Q: What does HSE12s give for WC-type ruthenium monoboride?
A: The near-Fermi-level density of states (DOS, window half-width ≈ 0.2 eV) is 0.198 states/eV per atom and the Fermi-surface average of vF is 9.227 10⁵ m/s.